Calculated properties

Q: What does scalar-relativistic r²SCAN give for an isolated neutral Mg–Mn atom pair (lowest-energy electronic solution found)?
A: The highest occupied orbital energy (0.45 Å apart) is -5.28 eV, the highest occupied orbital energy (0.5 Å apart) is -5.64 eV, the highest occupied orbital energy (0.6 Å apart) is -5.81 eV, the highest occupied orbital energy (0.7 Å apart) is -5.06 eV, the highest occupied orbital energy (0.8 Å apart) is -3.83 eV and the highest occupied orbital energy (0.9 Å apart) is -2.96 eV.

Q: What does scalar-relativistic r²SCAN give for an isolated neutral He–Li atom pair (lowest-energy electronic solution found)?
A: The highest occupied orbital energy (0.25 Å apart) is -5.87 eV, the highest occupied orbital energy (0.3 Å apart) is -5.14 eV, the highest occupied orbital energy (0.35 Å apart) is -4.53 eV, the highest occupied orbital energy (0.4 Å apart) is -4.10 eV, the highest occupied orbital energy (0.45 Å apart) is -3.80 eV and the highest occupied orbital energy (0.5 Å apart) is -3.57 eV.

Task: estimate the scalar-relativistic r²SCAN result for an isolated pair of neutral O and Ru atoms (lowest electronic state found).
Answer: highest occupied orbital energy (0.15 Å apart) -5.94 eV, highest occupied orbital energy (0.2 Å apart) -3.71 eV, highest occupied orbital energy (0.25 Å apart) -3.78 eV, highest occupied orbital energy (0.3 Å apart) -3.98 eV, highest occupied orbital energy (0.35 Å apart) -4.20 eV and highest occupied orbital energy (0.4 Å apart) -4.15 eV

Task: estimate the scalar-relativistic r²SCAN result for an isolated neutral Cl–Ga atom pair (lowest-energy electronic solution found).
Answer: highest occupied orbital energy (1.8 Å apart) -5.97 eV and highest occupied orbital energy (2 Å apart) -6.47 eV

Task: estimate the scalar-relativistic r²SCAN result for an isolated neutral Br–Re atom pair (lowest-energy electronic solution found).
Answer: highest occupied orbital energy (0.35 Å apart) -3.65 eV, highest occupied orbital energy (0.4 Å apart) -4.23 eV, highest occupied orbital energy (0.45 Å apart) -4.13 eV, highest occupied orbital energy (0.5 Å apart) -4.59 eV, highest occupied orbital energy (0.6 Å apart) -4.37 eV and highest occupied orbital energy (0.7 Å apart) -4.44 eV

Q: What does scalar-relativistic r²SCAN give for an isolated neutral P–Zr atom pair (lowest-energy electronic solution found)?
A: The highest occupied orbital energy (1.8 Å apart) is -4.30 eV and the highest occupied orbital energy (2 Å apart) is -4.46 eV.

Task: estimate the scalar-relativistic r²SCAN result for an isolated neutral Ni–Ga atom pair (lowest-energy electronic solution found).
Answer: highest occupied orbital energy (0.6 Å apart) -3.23 eV, highest occupied orbital energy (0.7 Å apart) -6.81 eV, highest occupied orbital energy (0.8 Å apart) -5.75 eV, highest occupied orbital energy (0.9 Å apart) -5.67 eV, highest occupied orbital energy (1 Å apart) -4.95 eV and highest occupied orbital energy (1.1 Å apart) -3.87 eV

Q: What does scalar-relativistic r²SCAN give for an isolated pair of neutral C and W atoms (lowest electronic state found)?
A: The highest occupied orbital energy (0.2 Å apart) is -6.32 eV, the highest occupied orbital energy (0.25 Å apart) is -6.61 eV, the highest occupied orbital energy (0.3 Å apart) is -6.03 eV, the highest occupied orbital energy (0.35 Å apart) is -4.85 eV, the highest occupied orbital energy (0.4 Å apart) is -3.89 eV and the highest occupied orbital energy (0.45 Å apart) is -3.29 eV.

Task: estimate the scalar-relativistic r²SCAN result for an isolated neutral Na–Ga atom pair (lowest-energy electronic solution found).
Answer: highest occupied orbital energy (1 Å apart) -4.16 eV, highest occupied orbital energy (1.1 Å apart) -3.99 eV, highest occupied orbital energy (1.2 Å apart) -3.86 eV, highest occupied orbital energy (1.3 Å apart) -3.74 eV, highest occupied orbital energy (1.4 Å apart) -3.63 eV and highest occupied orbital energy (1.5 Å apart) -3.53 eV

Task: estimate the scalar-relativistic r²SCAN result for an isolated neutral Mg–K atom pair (lowest-energy electronic solution found).
Answer: highest occupied orbital energy (1.5 Å apart) -2.46 eV, highest occupied orbital energy (1.6 Å apart) -2.48 eV, highest occupied orbital energy (1.8 Å apart) -2.45 eV, highest occupied orbital energy (2 Å apart) -2.35 eV, highest occupied orbital energy (2.2 Å apart) -2.23 eV and highest occupied orbital energy (2.4 Å apart) -2.11 eV

Task: estimate the scalar-relativistic r²SCAN result for an isolated neutral Ag–Sn atom pair (lowest-energy electronic solution found).
Answer: highest occupied orbital energy (2.4 Å apart) -4.25 eV

Q: What does scalar-relativistic r²SCAN give for an isolated neutral Mn–Os atom pair (lowest-energy electronic solution found)?
A: The highest occupied orbital energy (1.3 Å apart) is -3.75 eV, the highest occupied orbital energy (1.4 Å apart) is -3.85 eV, the highest occupied orbital energy (1.5 Å apart) is -3.96 eV, the highest occupied orbital energy (1.6 Å apart) is -4.06 eV, the highest occupied orbital energy (1.8 Å apart) is -4.22 eV and the highest occupied orbital energy (2 Å apart) is -3.96 eV.